[DFT-r2SCAN] RhRu (space group #164): N(E) within ~0.2 eV of E_F = 0.995 states/eV per atom, ⟨v_F⟩ = 4.656 10⁵ m/s
[DFT-r2SCAN] ScV4Ru5 (space group P4/mmm), (110) surface, 6.4 Å film: N(E) within ~0.2 eV of E_F = 0.790 states/eV per atom
[optB86b-vdW] NiPt2Ta(100) surface (space group #59), film thickness 11.0 Å: N(E) within ~0.2 eV of E_F = 0.511 states/eV per atom
[vdW-DF-cx] In2MgSr3(110) surface (space group #123), film thickness 11.5 Å (remark: doubtful): N(E) within ~0.2 eV of E_F = 0.721 states/eV per atom
[DFT-PBEsol] Fe2CoPt (space group I-4m2): N(E) within ~0.2 eV of E_F = 0.955 states/eV per atom, ⟨v_F⟩ = 2.892 10⁵ m/s, spin polarization near the Fermi level = -46.99 %, Hill shear modulus = 68.21 GPa, Hill-averaged Young's modulus = 185.0 GPa, elastic constant C11 = 262.4 GPa
[DFT-PBEsol] ZrAgAl (space group P-62m), (10-10) surface, 17.6 Å film: N(E) within ~0.2 eV of E_F = 0.729 states/eV per atom
[HISS] LaCaSe2(001) surface (space group #141), film thickness 8.9 Å (remark: doubtful: the k-mesh, or the interpolation on it, may be too coarse): N(E) within ~0.2 eV of E_F = 0.231 states/eV per atom
[DFT-r2SCAN] NbTiSi(10-10) surface (space group #189), film thickness 5.9 Å: N(E) within ~0.2 eV of E_F = 1.106 states/eV per atom
[DFT (LDA)] ZnCrTi2 (space group #123): N(E) within ~0.2 eV of E_F = 1.007 states/eV per atom, ⟨v_F⟩ = 2.764 10⁵ m/s
[vdW-DF2] Nb2Pd (space group Fmmm): N(E) within ~0.2 eV of E_F = 0.720 states/eV per atom, ⟨v_F⟩ = 5.100 10⁵ m/s
[HISS] SnZr2(101) surface (space group #140), film thickness 4.4 Å: N(E) within ~0.2 eV of E_F = 0.606 states/eV per atom
[rMS-RPBEl] Pd4ScAs2(001) surface (space group #136), film thickness 10.0 Å: N(E) within ~0.2 eV of E_F = 0.529 states/eV per atom
[optB88-vdW] TaLaSi3(11-20) surface (space group #194), film thickness 6.2 Å: N(E) within ~0.2 eV of E_F = 0.692 states/eV per atom
[DFT-r2SCAN] IrCo3Ni2 (space group P3m1), (11-20) surface, 7.7 Å film: N(E) within ~0.2 eV of E_F = 0.828 states/eV per atom, spin polarization near the Fermi level = -59.45 %, maximum spin magnetic moment on a single atom = 2.168 μ_B
[optB88-vdW] Pt2Ta, (001) film, approximately 8 Å in thickness, {11-20}-oriented in the parent hexagonal frame, aluminum in place of the outermost tantalum: N(E) within ~0.2 eV of E_F = 0.594 states/eV per atom
[HISS] Pt2Nb(110) surface (space group #139), film thickness 7.2 Å: N(E) within ~0.2 eV of E_F = 0.456 states/eV per atom
[DFT-PBEsol] W4VTa3(110) surface (space group #123), film thickness 9.0 Å: N(E) within ~0.2 eV of E_F = 0.882 states/eV per atom
[DFT-r2SCAN] Mo5W4Nb(110) surface (space group #123), film thickness 8.9 Å: N(E) within ~0.2 eV of E_F = 0.694 states/eV per atom
[DFT-PBEsol] InLaMg2Si(100) surface (space group #107), film thickness 8.8 Å: N(E) within ~0.2 eV of E_F = 0.747 states/eV per atom
[DFT-HSE06] AuAl (space group Pnma), (010) surface, 5.3 Å film: N(E) within ~0.2 eV of E_F = 0.239 states/eV per atom
[MS-B86bl] AgAuZr4(110) surface (space group #123), film thickness 9.2 Å: N(E) within ~0.2 eV of E_F = 1.389 states/eV per atom
[r2SCAN+D3(BJ)] CrB-type YGe(110) surface, film thickness 7.9 Å: N(E) within ~0.2 eV of E_F = 0.800 states/eV per atom
[HISS] NbZr3C2N2 (space group #187): N(E) within ~0.2 eV of E_F = 0.299 states/eV per atom
[GAM] Zn6Mg6Ca(10-11) surface (space group #191), film thickness 4.2 Å: N(E) within ~0.2 eV of E_F = 0.524 states/eV per atom
[vdW-DF3-opt1] CuHfGe2 (space group #129): N(E) within ~0.2 eV of E_F = 0.390 states/eV per atom
[DFT-HSE06] CuIr8(100) surface (space group #139), film thickness 12.1 Å: N(E) within ~0.2 eV of E_F = 0.875 states/eV per atom
[DFT-PBEsol] Sn4AuNi(001) surface (space group #14), film thickness 9.9 Å: N(E) within ~0.2 eV of E_F = 0.497 states/eV per atom
[PBEsol+SOC] Ru2CoNi2Al5 (space group P4/mmm) (remark: doubtful): N(E) within ~0.2 eV of E_F = 0.465 states/eV per atom
[DFT-PBEsol] FeMnS3 (space group #11): N(E) within ~0.2 eV of E_F = 0.702 states/eV per atom, spin polarization near the Fermi level = -30.35 %, maximum spin magnetic moment on a single atom = 2.177 μ_B
[rev-vdW-DF2] ReMoS2Se2 (space group #6): N(E) within ~0.2 eV of E_F = 0.470 states/eV per atom
[DFT (LDA)] IrRu4(10-11) surface (space group #166), film thickness 9.2 Å: N(E) within ~0.2 eV of E_F = 1.305 states/eV per atom
[DFT-PBEsol] Ag3Zr4(100) surface (space group #139), film thickness 5.0 Å: N(E) within ~0.2 eV of E_F = 1.191 states/eV per atom